Simulation summary

compound & system & method & remark & work function [eV] \\
\hline
WSeTe & sheet & PBEsol & - & 4.61 \\
TiTaS2Te2 & sheet, +1% biaxial strain in its plane & LDA & - & 4.94 \\
hafnium zirconium tin telluride HfZrSn2Te8 & two-dimensional crystal & LDA & - & 5.40 \\
Si & two-dimensional crystal & MS2 & doubtful & 4.53 \\
CrCoSeTe & two-dimensional crystal & LDA & doubtful & 4.19 \\
lutetium lanthanum telluride LuLaTe6 & two-dimensional crystal, biaxial in-plane strain ε = +1.5% & PBEsol & doubtful & 5.17 \\
BiTaSe4 & sheet, +1% uniaxial strain in its plane, at right angles to a shortest lattice vector, other dimensions held & MS2 & - & 5.63 \\
Ni2SeTe & sheet & PBEsol & doubtful & 4.93 \\
Pd2SeTe & sheet & r²SCAN & doubtful & 5.15 \\
PdTaNbS6 & sheet, +3% uniaxial strain along a shortest lattice vector & PBEsol & - & 5.85 \\
tantalum platinum sulfide TaPtS4 & two-dimensional crystal, biaxial in-plane strain ε = +1.5% & RPBE+SOC & - & 5.15 \\
ordered W0.25Mo0.75O3 & two-dimensional crystal & rev-vdW-DF2 & doubtful & 8.20 \\
chromium selenide CrSe2 & two-dimensional crystal, same cell size and shape as VSe2 & PBEsol & - & 5.16 \\
GeSc2S2Te2 & two-dimensional crystal, biaxial in-plane strain ε = +1% & PBEsol & doubtful & 5.37 \\
TaS2 & sheet & PBEsol & - & 5.96 \\
vanadium selenide VSe2 & two-dimensional crystal, biaxial in-plane strain ε = +0.8% & PBE & not the ground state & 5.04 \\
WNbS2Te2 & two-dimensional crystal & PBEsol & doubtful & 4.85 \\
WVSe3Te & two-dimensional crystal & LDA & doubtful & 5.58 \\
GaNbTe2Se2 & two-dimensional crystal & PBE & doubtful & 4.98 \\
MnPTe3 & two-dimensional crystal, biaxial in-plane strain ε = -1.5% & LDA & - & 4.44 \\
HfSnSe4 & sheet & LDA & - & 6.01 \\
zirconium tin telluride ZrSnTe4 & two-dimensional crystal, ε_xx = +2.4%, other strain components zero, x ∥ shortest lattice vector & PBE & - & 5.21 \\
TaW2S5Se & two-dimensional crystal & PBE & doubtful & 5.51 \\
zinc indium sulfide ZnIn2S4 & two-dimensional crystal, uniaxial strain of +3% parallel to the shortest primitive vector & TPSS & doubtful & 6.44 \\
VPbPCl & two-dimensional crystal, same cell size and shape as TaPbPCl & RPBE & doubtful & 3.74 \\
ordered W0.5Mo0.5O3 & two-dimensional crystal & PBE & doubtful & 8.43 \\
zirconium chloride ZrCl & two-dimensional crystal & PBE & - & 3.84 \\
Sr2CoO2I2 & sheet & PBE & - & 4.41 \\
SnCdSSe & two-dimensional crystal, same cell size and shape as SnGeSSe & HSEsol & - & 3.87 \\
titanium tin selenide TiSnSe4 & two-dimensional crystal & PBEsol & - & 5.76 \\
TiSSe & two-dimensional crystal & r²SCAN & - & 5.61 \\
HfTaSe4 & sheet & LDA & - & 5.15 \\